Calculated properties

Within r2SCAN, Ca3YHf2As6 in C2/m is found to have a nearest neighbours (Hf–As) of 2.74 Å, a nearest neighbours (Y–As) of 2.86 Å and a nearest neighbours (Ca–As) of 2.90 Å.
BiMg₂Rb₂As in P4mm was studied in r2SCAN+rVV10, where its nearest neighbours (Mg–As) equals 2.77 Å, its nearest neighbours (Mg–Bi) equals 2.94 Å, its nearest neighbours (Rb–As) equals 3.64 Å and its nearest neighbours (Rb–Bi) equals 3.66 Å.
Sr5La6Nb4O24 in C2/c was studied in r2SCAN, where its nearest neighbours (Nb–O) equals 1.95 Å, its nearest neighbours (La–O) equals 2.28 Å and its nearest neighbours (Sr–O) equals 2.49 Å.
Within r2SCAN, SnPt in Pnma is found to have a nearest neighbours (Pt–Sn) of 2.67 Å.
C₁₂H₂F₈N₂S₄ in P2₁/c was studied in r2SCAN+rVV10, where its nearest neighbours (H–N) equals 1.02 Å, its nearest neighbours (C–F) equals 1.32 Å, its nearest neighbours (C–C) equals 1.38 Å, its nearest neighbours (N–S) equals 1.68 Å and its nearest neighbours (C–S) equals 1.76 Å.
Bi₂SnRh₃ in Cmcm was studied in r2SCAN, where its nearest neighbours (Rh–Sn) equals 2.69 Å and its nearest neighbours (Rh–Bi) equals 2.75 Å.
ZrPdSrTe₃ in P2₁/m was studied in r2SCAN+rVV10, where its nearest neighbours (Pd–Te) equals 2.66 Å, its nearest neighbours (Zr–Te) equals 2.78 Å and its nearest neighbours (Sr–Te) equals 3.27 Å.
Within r2SCAN, YAgMo2O8 in I-4m2 is found to have a nearest neighbours (Mo–O) of 1.77 Å, a nearest neighbours (Y–O) of 2.31 Å and a nearest neighbours (Ag–O) of 2.38 Å.
Within r2SCAN+rVV10, NaClF₆ in C2/m is found to have a nearest neighbours (Cl–F) of 1.78 Å and a nearest neighbours (Na–F) of 2.30 Å.
Within r2SCAN, AuPt₂Zr₂ in P4/mbm is found to have a nearest neighbours (Zr–Pt) of 2.69 Å and a nearest neighbours (Pt–Au) of 2.94 Å.
Within r2SCAN+rVV10, AuLaSrTe₃ in Cmcm is found to have a nearest neighbours (Au–Te) of 2.77 Å, a nearest neighbours (La–Te) of 3.21 Å and a nearest neighbours (Sr–Te) of 3.37 Å.
Within r2SCAN+rVV10, Ba₅AsI₅ in C2/m is found to have a nearest neighbours (Ba–As) of 3.16 Å and a nearest neighbours (Ba–I) of 3.43 Å.
Within r2SCAN, HfTiSn in P63/mmc is found to have a nearest neighbours (Ti–Sn) of 2.79 Å and a nearest neighbours (Hf–Hf) of 2.92 Å.
Ru₃Ta₂Zr in P4/mmm was studied in r2SCAN, where its nearest neighbours (Ta–Ru) equals 2.65 Å and its nearest neighbours (Zr–Ru) equals 2.94 Å.
Ir₃CoCr₄ in I4/mmm was studied in r2SCAN, where its nearest neighbours (Cr–Co) equals 2.62 Å and its nearest neighbours (Cr–Ir) equals 2.62 Å.
Within r2SCAN+rVV10, MnBeCsSe₃ in Cmcm is found to have a nearest neighbours (Be–Se) of 2.23 Å, a nearest neighbours (Mn–Se) of 2.58 Å and a nearest neighbours (Cs–Se) of 3.55 Å.